{"formula": "orthorhombic Zn3Mg3S2Se4", "sg": "Pmn21", "case": "2 + 2 superlattice", "xc": "r2SCAN", "ΔH_f [eV/atom]": -1.19}
{"formula": "rhombohedral CuSr2O2Br", "sg": "R-3m", "xc": "LDA", "remark": "doubtful", "directional harmonic mean hole mass ⟨1/m_h*⟩⁻¹ [m0]": 7.220}
{"formula": "ordered AlTe0.5Se0.5", "case": "nanosheet, two layers, parallel, Se over Al", "xc": "PBEsol+D3(BJ)", "remark": "doubtful", "ionization energy [eV]": 5.16}
{"formula": "tetragonal intermetallic CuNiMnIn", "sg": "P4/mmm", "case": "2 + 2 superlattice", "xc": "LDA", "magnetic moment per atom [μ_B/atom]": 0.96}
{"formula": "orthorhombic ordered AgAl0.5In0.5Te2", "sg": "P2221", "case": "2 + 2 superlattice", "xc": "MACE-MPA-0 (machine-learned potential)", "G_Hill [GPa]": 12.56, "modulus of elasticity (Hill average) [GPa]": 33.88, "Poisson's ratio (Hill)": 0.348, "polycrystalline longitudinal sound velocity [km s⁻¹]": 3.162, "transverse elastic wave velocity in the polycrystal [km s⁻¹]": 1.526, "Debye temperature from elastic constants [K]": 158.6}
{"formula": "ScAu3", "sg": "P63/mmc", "xc": "MACE-MPA-0 (machine-learned potential)", "ΔH_f [eV/atom]": -0.60}
{"formula": "rhombohedral lanthanum yttrium aluminum oxide (LaY2AlO6)", "sg": "R3", "xc": "PBEsol", "ΔH_f [eV/atom]": -3.35}
{"formula": "CuAu-ordered GaAs0.5P0.5", "sg": "P-4m2", "case": "1 + 1 superlattice", "xc": "PBE", "G_Hill [GPa]": 45.88, "modulus of elasticity (Hill average) [GPa]": 112.5, "Poisson's ratio (Hill)": 0.226, "Vickers hardness predicted by an empirical model [GPa]": 6.929, "polycrystalline longitudinal sound velocity [km s⁻¹]": 5.321, "transverse elastic wave velocity in the polycrystal [km s⁻¹]": 3.165}
{"formula": "orthorhombic intermetallic MnFe2Co", "sg": "Pmmm", "xc": "PBE", "magnetic moment per atom [μ_B/atom]": 2.07}
{"formula": "orthorhombic CdLaLiSbAs", "sg": "Pmmm", "case": "1 + 1 superlattice", "xc": "r2SCAN", "mean nearest-neighbour (NN) distance of antimony for a coordination number of 5 [angstrom]": 2.886}
{"formula": "tetragonal ordered W0.25Mo0.75", "sg": "P4/mmm", "xc": "PBE", "a-axis length [angstrom]": 3.163, "lattice constant c [angstrom]": 6.328, "volumetric mass density [g/cm^3]": 12.37, "average distance from each atom to its closest neighbor [angstrom]": 2.738, "mean nearest-neighbour (NN) distance of tungsten for a coordination number of 8 [angstrom]": 2.743}
{"formula": "rhombohedral TlKTeCl6", "sg": "R-3m", "case": "2 + 2 superlattice", "xc": "PET-OMat-S (machine-learned potential)", "ΔH_f [eV/atom]": -1.23}